tetragonal AuHf2Ni (space group P4mm), lattice parameters set to Ti2NiAu values / DFT-r2SCAN / intrinsic resistivity at 300 K 13.3 μΩ cm